Compound	System	Functional	Remark	Formation energy E_f [eV]
A15 Cr3Si	neutral vacancy on the Si sublattice (VSi), 32-atom cell, Si-rich	PW91	doubtful: it includes the strain energy of another functional's geometry	3.68